Simulation summary

Compound  Case  Theory  Remark  Result
amorphous mixed oxide of indium, gallium and zinc in the atomic proportions 2:1:3  O atom (bonded to 1 In and 3 Zn; to 1 In, 1 Ga and 2 Zn without the defect; 1.92 Å from the defect) at an O vacancy holding two H (charge +2; as one H on metal and a hydroxyl; the missing O was bonded to 1 In and 3 Zn; nearest metals Zn at 1.7 Å, Zn at 2.2 Å, Zn at 2.2 Å, In at 2.5 Å and Zn at 3.0 Å)  LAK on r2SCAN geometries  such values missed their lab check; a learned potential made the glass  ¹⁷O quadrupolar coupling constant C_Q 1.59 MHz
low-density a-InGaZnO4 (ρ = 5.24 g/cm³)  O atom (bonded to 4 In; 2.85 Å from the defect) at interstitial H (charge -1; as H on metal; nearest metals Ga at 1.6 Å, Zn at 1.7 Å, In at 3.3 Å, Ga at 3.4 Å and In at 3.4 Å)  LAK on r2SCAN geometries  such values missed their lab check; a learned potential made the glass; usually not the lowest form at this charge  ¹⁷O quadrupolar coupling constant C_Q 1.87 MHz
amorphous In2O3  O atom (bonded to 3 In; 1.91 Å from the defect) at interstitial H (charge +1; as a hydroxyl; nearest metals In at 2.9 Å, In at 2.9 Å, In at 2.9 Å, In at 3.1 Å and In at 3.1 Å)  HSE06 on r2SCAN geometries  such values missed their lab check; a learned potential made the glass  ¹⁷O quadrupolar coupling constant C_Q 3.45 MHz
amorphous In-Ga-Zn oxide (In:Ga:Zn = 3:1:1)  O atom (bonded to 2 In and 2 Zn; 3.10 Å from the defect) at interstitial H (charge -1; as H on metal; nearest metals Zn at 1.6 Å, Zn at 1.7 Å, In at 2.6 Å, In at 2.7 Å and In at 3.5 Å)  LAK on r2SCAN geometries  such values missed their lab check; a learned potential made the glass; usually not the lowest form at this charge; includes a lasting rearrangement of the glass  ¹⁷O quadrupolar coupling constant C_Q -1.76 MHz
amorphous In-Ga-Zn oxide (In:Ga:Zn = 2:1:2)  O atom (bonded to 3 In and 1 Zn; to 2 In and 2 Zn without the defect; 2.89 Å from the defect) at an O vacancy (charge +2; the missing O was bonded to 1 In and 3 Zn; nearest metals Zn at 1.8 Å, Zn at 2.7 Å, In at 3.1 Å, Zn at 3.5 Å and Ga at 3.6 Å)  r2SCAN  such values missed their lab check; a learned potential made the glass; includes a lasting rearrangement of the glass  ¹⁷O quadrupolar coupling constant C_Q -2.73 MHz; EFG tensor asymmetry 0.72
amorphous mixed oxide of indium, gallium and zinc in the atomic proportions 1:3:2  O atom (bonded to 3 Ga; 3.29 Å from the defect) at an O vacancy holding two H (charge 0; as two H on metals; the missing O was bonded to 1 In, 1 Ga and 2 Zn; nearest metals Zn at 1.7 Å, Ga at 1.9 Å, Zn at 2.3 Å, In at 2.4 Å and Zn at 3.5 Å)  r2SCAN  such values missed their lab check; a learned potential made the glass; the sign means little, as η is near 1  ¹⁷O quadrupolar coupling constant C_Q 4.69 MHz; EFG tensor asymmetry 0.98
amorphous oxide of Ga and Zn in the atomic ratio 5:1  O atom (bonded to 3 Ga; 2.34 Å from the defect) at an O vacancy (charge +2; the missing O was bonded to 3 Ga and 1 Zn; nearest metals Ga at 2.1 Å, Ga at 2.3 Å, Ga at 2.8 Å, Zn at 2.9 Å and Ga at 3.1 Å)  HSE06 on r2SCAN geometries  such values missed their lab check; a learned potential made the glass; includes a lasting rearrangement of the glass  ¹⁷O quadrupolar coupling constant C_Q 5.98 MHz
amorphous mixed oxide of indium, gallium and zinc in the atomic proportions 2:1:1  O atom (bonded to 1 In and 2 Ga; 3.70 Å from the defect) at interstitial H (charge +1; as a hydroxyl; nearest metals Zn at 2.3 Å, Zn at 2.3 Å, In at 2.6 Å, Ga at 2.8 Å and In at 3.0 Å)  LAK on r2SCAN geometries  such values missed their lab check; a learned potential made the glass  ¹⁷O quadrupolar coupling constant C_Q 5.35 MHz
amorphous mixed oxide of indium, gallium and zinc in the atomic proportions 10:1:1  O atom (bonded to 4 In; 2.99 Å from the defect) at an O vacancy holding one H (charge -1; as H on metal; the missing O was bonded to 3 In; nearest metals In at 2.1 Å, In at 2.2 Å, In at 2.4 Å, Ga at 2.9 Å and In at 3.5 Å)  HSE06 on r2SCAN geometries  such values missed their lab check; a learned potential made the glass; it may ionize in a larger cell; metals trap two of the electrons, and in HSE06 such forms are almost never as stable as charge +1; includes a lasting rearrangement of the glass  ¹⁷O quadrupolar coupling constant C_Q 1.25 MHz
amorphous oxide of In and Zn in the atomic ratio 1:5  O atom (bonded to 1 In and 3 Zn at 1.92 to 2.10 Å), pristine structure from quench run 2  r2SCAN with semicore states  such values missed their lab check; a learned potential made the glass  ¹⁷O quadrupolar coupling constant C_Q -1.54 MHz
amorphous mixed oxide of indium, gallium and zinc in the atomic proportions 3:1:2  O atom (bonded to 1 In and 2 Zn; 3.84 Å from the defect) at interstitial H (charge -1; as a hydroxyl; nearest metals Zn at 2.2 Å, In at 2.5 Å, In at 2.7 Å, Ga at 3.3 Å and Ga at 3.3 Å)  HSE06 on r2SCAN geometries  such values missed their lab check; a learned potential made the glass; the structure isn't a minimum in HSE06; it may ionize in a larger cell; metals trap two of the electrons, and in HSE06 such forms are almost never as stable as charge +1; includes a lasting rearrangement of the glass  ¹⁷O quadrupolar coupling constant C_Q 2.52 MHz
amorphous mixed oxide of indium, gallium and zinc in the atomic proportions 1:1:2  O atom (bonded to 2 In, 1 Ga and 1 Zn; 2.47 Å from the defect) at interstitial H (charge -1; as H on metal; nearest metals Ga at 1.7 Å, In at 1.9 Å, Zn at 2.7 Å, In at 3.1 Å and Zn at 3.2 Å)  HSE06 on r2SCAN geometries  such values missed their lab check; a learned potential made the glass; usually not the lowest form at this charge  ¹⁷O quadrupolar coupling constant C_Q -2.43 MHz